{"compound": "Hf3TaB4", "space_group": "Pm", "method": "r2SCAN", "E_f [eV/atom]": -0.81}
{"compound": "Na3Cr3GeO8", "space_group": "R-3m", "method": "r2SCAN+U", "E_f [eV/atom]": -2.22}